When AgAuCl4 in C2/c (+2% biaxial strain in the (001) plane) is calculated with PET-OMAD-S+D3(BJ) (machine-learned potential), the energy relative to the unstrained cell is 1.120 meV/atom and the mean in-plane stress, positive in tension is 0.381 GPa. When rhombohedral InGa₆P₅As₂ in R3m (ε = -2.25% along [112̄0], all other strain components zero) is calculated with DFT (PBEsol), the energy relative to the unstrained cell is 5.083 meV/atom and the uniaxial stress, positive in tension is -3.429 GPa. When hexagonal GaBNAs in P6̄m2 ((0001) biaxial strain, ε = -0.5%) is calculated with r²SCAN+D3(BJ), the energy relative to the unstrained cell is 1.444 meV/atom and the mean in-plane stress, positive in tension is -2.823 GPa. We ran DFT (PBEsol) on monoclinic CaSbO₂Cl in P2₁/m ((001) biaxial strain, ε = +1%) and found that its energy relative to the unstrained cell is 1.023 meV/atom and its mean in-plane stress, positive in tension is 0.870 GPa. We ran PET-OMAD-S (machine-learned potential) on cubic Li₃Tl in Fm3̄m ((111) biaxial strain, ε = +0.5%) and found that its energy relative to the unstrained cell is 0.159 meV/atom and its mean in-plane stress, positive in tension is 0.296 GPa. When tetragonal AgCu₈ in I4/mmm ((001) in-plane biaxial strain of +2.4%, no out-of-plane cell relaxation) is calculated with r2SCAN meta-GGA, the energy relative to the unstrained cell is 12.89 meV/atom and the mean in-plane stress, positive in tension is 6.746 GPa. When tetragonal gallium monoarsenide (GaAs) in P4₂/mnm ((001) in-plane biaxial strain of +3.6%, no out-of-plane cell relaxation) is calculated with PET-OMat-S (machine-learned potential), the energy relative to the unstrained cell is 23.03 meV/atom and the mean in-plane stress, positive in tension is 3.754 GPa. We ran r2SCAN meta-GGA on tetragonal YScV₂O₈ in I4̄ ((001) biaxial strain, ε = -0.75%) and found that its energy relative to the unstrained cell is 1.224 meV/atom and its mean in-plane stress, positive in tension is -2.394 GPa. When ilmenite-type zinc metasilicate (ε = -2.25% along [11̄00], all other strain components zero) is calculated with MS1, the energy relative to the unstrained cell is 6.719 meV/atom and the uniaxial stress, positive in tension is -10.30 GPa. We ran PET-OMAD-S (machine-learned potential) on hexagonal In₂GaAlO₆ in P6̄m2 ((0001) biaxial strain, ε = +0.8%) and found that its energy relative to the unstrained cell is 1.392 meV/atom and its mean in-plane stress, positive in tension is 2.431 GPa. When orthorhombic diantimony triselenide (uniaxially strained by -1% along [001]) is calculated with MACE-MPA-0+D3(BJ) (machine-learned potential), the energy relative to the unstrained cell is 0.302 meV/atom and the uniaxial stress, positive in tension is -0.355 GPa. When orthorhombic Cs₄Cu₃Ag in Pmm2 ((001) biaxial strain, ε = +2%) is calculated with r2SCAN meta-GGA (remark: doubtful), the energy relative to the unstrained cell is 1.964 meV/atom. When monoclinic CuCdAlS₃ in Cm ((001) biaxial strain, ε = +2%) is calculated with DFT (PBEsol), the energy relative to the unstrained cell is 4.768 meV/atom and the mean in-plane stress, positive in tension is 1.892 GPa. We ran r2SCAN meta-GGA on tetragonal zinc germanium dinitride (ZnGeN₂) in I4̄2d ((001) biaxial strain, ε = +1%) and found that its energy relative to the unstrained cell is 1.596 meV/atom and its mean in-plane stress, positive in tension is 2.317 GPa. We ran r²SCAN+D4 on BiO2 in C2/c (+3% uniaxial strain along [001]) and found that its energy relative to the unstrained cell is 4.070 meV/atom and its uniaxial stress, positive in tension is 2.863 GPa. When rhombohedral ordered Cd₀.₆Hg₀.₄S in R3m (uniaxially strained by -2% along [0001]) is calculated with PBEsol+D3, the energy relative to the unstrained cell is 1.686 meV/atom and the uniaxial stress, positive in tension is -1.076 GPa. We ran r²SCAN+D3(BJ) on monoclinic Zr₄P₂Se₃S in Pm (uniaxially strained by -2.25% along [100]) and found that its energy relative to the unstrained cell is 5.117 meV/atom and its uniaxial stress, positive in tension is -3.327 GPa. When orthorhombic K₂PtS₂ in Immm ((010) biaxial strain, ε = +2%) is calculated with DFT (PBEsol), the energy relative to the unstrained cell is 5.588 meV/atom and the mean in-plane stress, positive in tension is 1.864 GPa. We ran r²SCAN+D4 on tetragonal Ga₄BAs₅ in I4̄m2 (ε = +2% along [100], all other strain components zero) and found that its energy relative to the unstrained cell is 4.030 meV/atom and its uniaxial stress, positive in tension is 3.075 GPa. We ran PET-OMAD-S+D3(BJ) (machine-learned potential) on wurtzite magnesium telluride ((0001) in-plane biaxial strain of +1.5%, no out-of-plane cell relaxation) and found that its energy relative to the unstrained cell is 3.679 meV/atom and its mean in-plane stress, positive in tension is 1.218 GPa. We ran DFT (PBEsol) on rhombohedral ZnAlAsS in R3m ((0001) biaxial strain, ε = -2.4%) and found that its energy relative to the unstrained cell is 12.83 meV/atom and its mean in-plane stress, positive in tension is -3.966 GPa. We ran PET-OMAD-S (machine-learned potential) on monoclinic Mg₂ScPd₂ in C2/m (uniaxially strained by +0.8% along [001]) and found that its energy relative to the unstrained cell is 0.096 meV/atom and its uniaxial stress, positive in tension is 0.086 GPa. We ran DFT (PBEsol) on rhombohedral ordered Hg₀.₄Zn₀.₆S in R3m (uniaxially strained by -1% along [112̄0]) and found that its energy relative to the unstrained cell is 0.436 meV/atom and its uniaxial stress, positive in tension is -0.648 GPa. When cubic CaMnCr₄Se₈ in F4̄3m (ε = +1% along [111], all other strain components zero) is calculated with PET-OMat-S (machine-learned potential), the energy relative to the unstrained cell is 0.684 meV/atom and the uniaxial stress, positive in tension is 0.908 GPa.